{"formula": "AgNaAs₂O₆", "sg": "C2/c, #15", "xc": "r2SCAN", "hole effective mass at 12° from [101̄] [mₑ]": 4.6, "hole effective mass at 27° from [101] [mₑ]": 9.8, "effective hole mass parallel to b [mₑ]": 45}